HSE06 ΔSCF on r²SCAN+rVV10 geometries gives a C atom (bonded to 3 H and Pt, and to Hf of the surface) of intact adsorbed Pt(MeCp)Me3 on pristine monoclinic HfO<sub>2</sub>(-111) (coverage 0.76 per nm²) (remark: not checked against measurements) a core-level C 1s binding-energy shift (relative to C bonded to 3 H and Pt in gaseous Pt(MeCp)Me3) of 0.15 eV. transition-state theory on HSE06-D3(BJ)//r²SCAN+rVV10 gives the reaction O-H* + O-GeI3* → (O)2GeI2* + HI (later ligand exchange; following O-H* + GeI4 → O-GeI3* + HI; the grafted Ge is bonded to one O of the surface) on amorphous SiO2 with 4.1 OH per nm² (1.45 nm² cell) (remark: r2SCAN+rVV10 missed its lab check on barriers; one patch of a glass that a learned potential made) a common logarithm of the reaction rate constant over the barrier (s⁻¹) at T = 100 °C of -8.6, a common logarithm of the reaction rate constant over the barrier (s⁻¹) at T = 200 °C of -4.2, a common logarithm of the reaction rate constant over the barrier (s⁻¹) at T = 300 °C of -1.4 and a common logarithm of the reaction rate constant over the barrier (s⁻¹) at T = 400 °C of 0.5. LAK on r²SCAN geometries predicts that a Ga atom (bonded to 4 O; to 5 O without the defect; 2.20 Å from the defect) at an O vacancy (charge +2; the missing O was bonded to 4 Ga; nearest metals Ga at 2.2 Å, Ga at 2.3 Å, Ga at 3.1 Å, Ga at 3.1 Å and Ga at 3.1 Å) in amorphous InGaO_x (In/Ga = 1/5) (remark: such values missed their lab check; a learned potential made the glass; includes a lasting rearrangement of the glass) has a ⁷¹Ga QCC (C_Q) of 10.2 MHz. rev-vdW-DF2 gives the band of the bend of OH bonded to two Ir (2 modes per cell) at the reacting site after the step H2O → OH* + H* (H2O dissociates at a bond to H) on bare Ir(111) (1.0 nm² cell) (remark: not checked against measurements; the product may have lower forms) a per-cell infrared absorption intensity for light polarized normal to the surface of 52 km/mol. DFT-r2SCAN predicts that antimony at the coincidence-lattice interface between the (001) faces of Mo and TiN (one solute atom per 0.79 nm², matched at 8:9 surface cells, rotated by 45°, TiN strained by -0.7% and -0.7%) (remark: not checked against measurements; an idealized interface, with no sites tried inside the TiN) has a free-surface segregation energy of a solute from a substitutional site in bulk Mo to the TiN fracture surface (negative if bound) of -0.53 eV. DFT-HSE06 gives Al<sub>2</sub>O<sub>3</sub>/Al<sub>0.25</sub>Ga<sub>0.75</sub>N(0001) with Si_Ga near the interface (3.4 Å into the Al0.25Ga0.75N from interface 1, the Ga face, (0001), of Al0.25Ga0.75N against Al2O3) (remark: one site in one model; shallow levels aren't counted) a stable charge state for E<sub>F</sub> from E<sub>V</sub> to E<sub>C</sub> in Al<sub>0.25</sub>Ga<sub>0.75</sub>N of 1 e. DFT-r2SCAN predicts that a Si vacancy with added H near the interface of nitrided SiO2 on 4H-SiC(11-20) (2.2 Å into the 4H-SiC from interface 1) (remark: one site in one model; a metastable level in HSE06; the passivant doesn't stay bonded at the defect; the defect moves or rebonds away from this site; includes a wider rearrangement of the stack; its depth differs with its charge; the same calculation in HSE06 missed its lab check) has a trap energy E<sub>T</sub> − E<sub>V</sub> for the +2/+1 transition, with E<sub>V</sub> of 4H-SiC of 0.88 eV. r²SCAN+rVV10 gives a parallel bilayer of MoGe2N4 midway between AbBcBbA BcCaCcB and AbBcBbA CaAbAaC stacking (sites lettered from the bottom, anions in capitals) (remark: not checked against measurements) a ΔE relative to AbBcBbA BcCaCcB stacking of 17.85 meV per unit cell and a vertical distance between the nearest atomic planes of adjacent layers of 2.943 Å. r²SCAN with semicore states predicts that an In atom (bonded to 6 O at 2.11 to 2.27 Å) in amorphous InZnO_x (In/Zn = 2/1) (defect-free, quenched sample 4) (remark: such values missed their lab check, which had only other elements; a learned potential made the glass) has a ¹¹⁵In nuclear quadrupole coupling constant (C_Q) of 191 MHz. HSE06 ΔSCF on r²SCAN+rVV10 geometries predicts that an F atom (bonded to C; one of 6 alike) of intact adsorbed hexafluoroacetylacetone (enol) on amorphous Si2N2O with 1.7 NH2, 3.4 OH and 3.4 NH per nm² (coverage 0.85 per nm²) (remark: not checked against measurements; one small patch, and a learned potential made the glass; the surface is metastable, as it has a lower form; at best metastable, as a reacted form is lower) has a core-level F 1s binding-energy shift relative to F bonded to C in gaseous Hhfac, a mean over 6 such atoms of -1.26 eV. LAK on r²SCAN geometries predicts that an O atom (bonded to 4 In; 2.79 Å from the defect) at an O vacancy with one H 2.5 Å away (charge -1; as H on metal; the missing O was bonded to 3 In; the metals nearest to the vacant site are In at 1.7 Å, In at 2.0 Å, In at 2.5 Å, In at 3.3 Å and In at 4.0 Å) in amorphous In2O3 (remark: such values missed their lab check; a learned potential made the glass; it may ionize in a larger cell; metals trap two of the electrons, and in HSE06 such forms are almost never as stable as charge +1) has a nuclear quadrupole coupling constant C_Q of ¹⁷O of -1.80 MHz. PBEsol on r²SCAN geometries predicts that Ca migration by the vacancy mechanism in Ru2Al3 (I4/mmm) (on Ru's site, paired with a vacancy of Ru) (remark: not checked against measurements; activation energies built on it missed their lab check) has a migration energy in the (001) plane of 3.67 eV, an upper bound on the migration barrier for three-dimensional diffusion of 8.91 eV and an energy of the highest solute–vacancy exchange transition state above the lowest-energy solute–vacancy pair of 3.67 eV.